First-principles data

## alpha-alumina
r2SCAN results
calculated band-gap energy: 7.1 eV
experiment: band gap = 8.7 eV (α, single crystal)

## cubic In4Bi3Sb (P-43m)
r2SCAN+rVV10 results
calculated band-gap energy: 0.0 eV